Compound, Space group, Functional, Result
CsKHgF₆, No. 156, r²SCAN, absolute value of the spin moment μ_S at the Hg site (SOC included) 0.57 μB; absolute value of the spin moment μ_S at the F site (SOC included) 0.23 μB
Nb₂MnRh₃, No. 65, r²SCAN, ε_2^inter(0.5 eV) 52; ε_2^inter(0.75 eV) 44; ε_2^inter(1 eV) 36; ε_2^inter(1.25 eV) 34; ε_2^inter(1.5 eV) 35; ε_2^inter(2 eV) 35